Calculated properties

H-passivated Si(100)-2×1 with each dimer atom bonded to one H, reaction Si-H* + Ru(tmm)(CO)3 → Si-Ru(CO)3(tmm·H)* (Ru(tmm)(CO)3 = tricarbonyl(trimethylenemethane)ruthenium), lateral cell area: 1.18 nm² by r²SCAN+rVV10 (remark: not checked against measurements) -> ΔE_rxn (separated reactants → adsorbed products, surface annealed) -1.50 eV
clean TiN(100) surface, (ethylcyclopentadienyl)(pyrrolyl)ruthenium adsorbed, lateral cell area: 1.16 nm² by transition-state theory on rev-vdW-DF2//r²SCAN+rVV10 (remark: not checked against measurements; a lower, reacted state exists) -> Arrhenius E_des for intact molecular desorption at 250 °C 1.34 eV, log10(k_des/s⁻¹) for molecular desorption at 150 °C 2.3, log10(k_des/s⁻¹) for molecular desorption at 250 °C 5.4, log10(k_des/s⁻¹) for molecular desorption at 350 °C 7.4, log10(k_des/s⁻¹) for molecular desorption at 450 °C 8.9
OH-terminated amorphous TiO2 (4.1 OH nm⁻²), reaction O-H* + TiCl4 → O-TiCl3* + HCl at a full inhibitor layer of (dimethylamino)trimethylsilane (bound by SiMe3(NMe2) + H* → SiC3H9* + C2H7N; 3.4 per nm²), less one molecule per cell,, 1.46 nm² supercell, gas pressure 10 Pa by transition-state theory on r²SCAN+rVV10 (remark: not checked against measurements; one patch of a glass that a learned potential made; with estimated vibrations) -> log10 of the net turnover frequency in s⁻¹ at 150 °C, neglecting competing reactions 3.1, log10 of the net turnover frequency in s⁻¹ at 250 °C, neglecting competing reactions 2.4, log10 of the net turnover frequency in s⁻¹ at 350 °C, neglecting competing reactions 1.8
bare Cu(111) slab, reaction C3H7O* → C3H7* + O* at a full inhibitor layer of isopropanol (bound by iPrOH → C3H7O* + ½ H2; 3.4 per nm²), lateral cell area: 1.48 nm² by transition-state theory on r²SCAN+rVV10 (remark: this method missed its lab check on layers' densities and losses; with estimated vibrations) -> forward Arrhenius parameter lg(A/s⁻¹) at 250 °C 13.8, log10 of the first-order rate constant of the forward reaction in s⁻¹ at 250 °C -3.9
Mo(110) surface covered by half a monolayer of oxygen on triply coordinated sites in a (2×1) pattern, reaction [C4H9S]* + MoO2Cl2 → Cl* + [C4H9S]MoO2Cl at a full inhibitor layer of butanethiol (bound by BuSH → C4H9S* + ½ H2; 5.0 per nm²), less one molecule per cell,, 1.82 nm² supercell, gas pressure 10 Pa by transition-state theory on optB88-vdW//r²SCAN+rVV10 (remark: not checked against measurements; from a constrained structure, not a true saddle; the products lie above the transition state; the reference layer relaxed to a lower form; the separated products may be too high; the top may be a constrained point on the way into the layer; with estimated vibrations) -> log10 of the net turnover frequency in s⁻¹ at 250 °C, neglecting competing reactions -3.8, log10 of the net turnover frequency in s⁻¹ at 400 °C, neglecting competing reactions -1.7, log10 of the net turnover frequency in s⁻¹ at 550 °C, neglecting competing reactions -0.3
bare W(110) slab, HfCl4 adsorbed on a full inhibitor layer of imidazole (bound by imidazole → C3H3N2* + ½ H2; 6.1 per nm²), less one molecule per cell,, 1.48 nm² supercell, gas pressure 10 Pa by transition-state theory on optB88-vdW//r²SCAN+rVV10 (remark: not checked against measurements; the inhibitors move aside, over an unknown barrier; with estimated vibrations) -> lg θ_eq for molecular adsorption at 250 °C, with no reactions considered -2.5
OH-terminated amorphous HfO2 (6.7 OH nm⁻²), MoCl5 adsorbed on a full inhibitor layer of acetylacetone (enol) (bound by Hacac + OH* → C5H7O2* + H2O; 3.3 per nm²), 1.19 nm² supercell, gas pressure 10 Pa by transition-state theory on rev-vdW-DF2//r²SCAN+rVV10 (remark: not checked against measurements; an electron may have moved between the precursor and the surface; one patch of a glass that a learned potential made; the adsorbed precursor is ionized, so this holds only at about one per cell; with estimated vibrations) -> lg θ_eq for molecular adsorption at 400 °C, with no reactions considered -7.1
W native oxide, modeled as a-WO3 with 4.1 OH/nm², MoCl5 adsorbed on a full inhibitor layer of trimethoxy(propyl)silane (bound by Si(nPr)(OMe)3 + H* → SiC5H13O2* + CH4O; 2.0 per nm²), less one molecule per cell,, lateral cell area: 1.46 nm² by r²SCAN+rVV10 (remark: one patch of a glass that a learned potential made) -> nearest-neighbour distance from the molecule's Mo to inhibitor O 2.28 angstrom, height of the precursor's Mo relative to the undisturbed layer's topmost non-H atom -0.4 angstrom, sum of the Bader net atomic charges over the adsorbed molecule -0.09 e
hydroxylated wurtzite ZnO(0001), with 5.6 bridging OH per nm², reaction O-H* + HfCl4 → O-HfCl3* + HCl at a full inhibitor layer of (dimethylamino)trimethylsilane (bound by SiMe3(NMe2) + H* → SiC3H9* + C2H7N; 2.8 per nm²), 1.44 nm² cell, gas at 10 Pa by transition-state theory on HSE06-D3(BJ)//r²SCAN+rVV10 (remark: not checked against measurements; a surface atom is drawn up, over an unknown barrier; from a constrained structure, not a true saddle; other bonds change too; the polar slab has an unscreened field; the top may be a constrained point on the way into the layer; with estimated vibrations) -> log10 of the net turnover frequency in s⁻¹ at 150 °C, neglecting competing reactions -3.2, log10 of the net turnover frequency in s⁻¹ at 250 °C, neglecting competing reactions -2.7, log10 of the net turnover frequency in s⁻¹ at 350 °C, neglecting competing reactions -2.3
bare cubic TaN(100), distorted, MoCl5 adsorbed on a full inhibitor layer of bis(dimethylamino)dimethylsilane (bound by SiMe2(NMe2)2 → SiC4H12N* + C2H6N*; 1.3 per nm²), lateral cell area: 1.54 nm² by r²SCAN+rVV10 (remark: not checked against measurements; its electronic state is in doubt; the ideal slab's distortion is peculiar to this cell) -> adsorption energy for molecular (undissociated) adsorption, negative if favorable -6.14 eV
bare Ru(0001), reaction [C6H6N]* + Si(OH)(OtBu)3 → OH* + [C6H6N]Si(OtBu)3* (Si(OH)(OtBu)3 = tris(tert-butoxy)(hydroxy)silane) at a full inhibitor layer of aniline (bound by aniline → C6H6N* + ½ H2; 1.9 per nm²), 1.57 nm² cell, gas at 10 Pa by transition-state theory on optB88-vdW//r²SCAN+rVV10 (remark: not checked against measurements; an unconfirmed saddle; with estimated vibrations) -> log10(k/s⁻¹) from the adsorbed state at 250 °C 0.9
amorphous Si3N4 with 4.3×10¹⁴ cm⁻² NH2 and 4.3×10¹⁴ cm⁻² NH, reaction N-H* + Ir(MeCp)(chd) → N-Ir(chd)* + MeCpH (Ir(MeCp)(chd) = (1,3-cyclohexadiene)(methylcyclopentadienyl)iridium), 1.16 nm² supercell, gas pressure 10 Pa by transition-state theory on ωB97M-V//r²SCAN+rVV10 (remark: r2SCAN+rVV10 missed its lab check on sticking probabilities; a higher saddle may lie on the way; includes a surface proton's move; its edge-sharing tetrahedra may be unusually reactive; one patch of a glass that a learned potential made; the slab has a lower form) -> log10 k_r (reverse reaction, k_r in s⁻¹) at 250 °C 6.5
amorphous Al2O3 with 7.2 OH per nm², reaction O-H* + Hf(OiPr)4 → O-Hf(OiPr)3* + iPrOH (Hf(OiPr)4 = tetraisopropoxohafnium), 2.22 nm² cell by optB88-vdW//r²SCAN+rVV10 (remark: r2SCAN+rVV10 missed its lab check on barriers; a lower path may exist; includes a surface proton's move; one patch of a glass that a learned potential made; the slab has a lower form) -> activation energy E_a referenced to the adsorbed state 0.38 eV
amorphous SiO2 with 4.1 OH per nm², reaction O-[C3H9Si]* + NiCp2 → O-Ni(C5H5)* + [C3H9Si]C5H5 (NiCp2 = bis(cyclopentadienyl)nickel) at a full inhibitor layer of (dimethylamino)trimethylsilane (bound by SiMe3(NMe2) + H* → SiC3H9* + C2H7N; 2.8 per nm²), less one molecule per cell,, 1.45 nm² cell by r²SCAN+rVV10 (remark: not checked against measurements; includes a rearrangement of the surface; one patch of a glass that a learned potential made; the slab has a lower form) -> overall energy change of reaction from isolated reactants to isolated products 1.85 eV
model ruthenium native oxide, disordered RuO2 on Ru(0001), OH density 3.8 per nm², bis(ethylcyclopentadienyl)ruthenium adsorbed on a full inhibitor layer of aniline (bound by aniline + OH* → C6H6N* + H2O; 3.8 per nm²), less one molecule per cell,, lateral cell area: 1.57 nm² by transition-state theory on r²SCAN+rVV10 (remark: not checked against measurements; one patch of a glass that a learned potential made; with estimated vibrations) -> Arrhenius E_des for intact molecular desorption at 250 °C 1.17 eV, log10 of the prefactor of molecular desorption in s⁻¹ at 250 °C 18.2, log10(k_des/s⁻¹) for molecular desorption at 150 °C 4.3, log10(k_des/s⁻¹) for molecular desorption at 250 °C 7.0, log10(k_des/s⁻¹) for molecular desorption at 350 °C 8.8
(100)-oriented Ge substrate (2×1, every dimer atom bonded to one H) relative to an amorphous SiO2 substrate (4.1 OH/nm²), initial uptake of HfCl4 with no inhibitor, precursor pressure of 10 Pa by transition-state theory on HSE06-D3(BJ)//r²SCAN+rVV10 (no better than guessing on published processes) (remark: r2SCAN+rVV10 missed its lab check on sticking probabilities; first steps on ideal surfaces, not a film's selectivity; one patch of a glass that a learned potential made; the limits are for a further step that takes 1 s or no time; the slab has a lower form; this approach missed its lab check on selectivity) -> lower-limit uptake-rate ratio of hydrogen-passivated germanium to SiO2 at 150 °C (log10 scale) -12.2, lower-limit uptake-rate ratio of hydrogen-passivated germanium to SiO2 at 250 °C (log10 scale) -10.5, upper bound on log10 of the ratio of the uptake rate on H-terminated Ge to that on SiO2 at 150 °C -10.5, upper bound on log10 of the ratio of the uptake rate on H-terminated Ge to that on SiO2 at 250 °C -9.3
H/Si0.5Ge0.5(100)-(2×1) (two H per dimer, one on each atom), reaction Si-H* + Hf(NMe2)4 → Si-NMe2* + HfH(NMe2)3 (Hf(NMe2)4 = tetrakis(dimethylamido)hafnium), lateral cell area: 1.22 nm² by HSE06-D3(BJ)//r²SCAN+rVV10 (remark: r2SCAN+rVV10 missed its lab check on barriers; an approximate top, which may be no true saddle; one random arrangement of the alloy) -> activation energy E_a referenced to the adsorbed state 0.74 eV, transition-state energy relative to the separated reactants -0.09 eV
bare CoSi2(111), ending in a Si-Co-Si trilayer, reaction [C4H9S]* + MoCl5 → Cl* + [C4H9S]MoCl4 at a full inhibitor layer of butanethiol (bound by BuSH → C4H9S* + H*; 3.6 per nm²), 1.10 nm² cell by r²SCAN+rVV10 -> reacting Mo–S bond distance at the saddle point 2.60 angstrom, reacting Mo–Cl bond distance at the saddle point 3.37 angstrom, reacting Cl–Si bond distance at the saddle point 3.28 angstrom
OH-terminated amorphous InGaZnO4 (6.9 OH nm⁻²), reaction MoF6 → MoF5* + F* (with one of the surface's O pulled off it and onto the Mo), lateral cell area: 1.16 nm² by rev-vdW-DF2//r²SCAN+rVV10 (remark: r2SCAN+rVV10 missed its lab check on barriers; an approximate top, which may be no true saddle; one patch of a glass that a learned potential made; other bonds change too; the saddle covers only part of the step; the saddle may be that of another motion; the slab has a lower form) -> transition-state energy relative to the separated reactants -1.70 eV
clean NiSi(010) facet (space group No. 62 in the Pnma setting, shortest lattice vector b), reaction Hf(NMe2)4 → Hf(NMe2)3* + NMe2* (Hf(NMe2)4 = tetrakis(dimethylamido)hafnium) at a full inhibitor layer of aniline (bound by aniline → C6H6N* + H*; 2.7 per nm²), lateral cell area: 1.13 nm² by optB88-vdW//r²SCAN+rVV10 (remark: not checked against measurements; the slab has a lower form) -> ΔE, separated reactants → adsorbed products 1.17 eV
hydroxylated m-ZrO2(-111) surface (bridging OH density 4.5 nm⁻²) with the adsorbed O-MoOF3* formed by O-H* + MoOF4 → O-MoOF3* + HF, H2 adsorbed, 1.33 nm² supercell, gas pressure 10 Pa by transition-state theory on rev-vdW-DF2//r²SCAN+rVV10 (remark: not checked against measurements; includes a rearrangement of the surface) -> lg θ_eq for molecular adsorption at 250 °C, with no reactions considered -9.5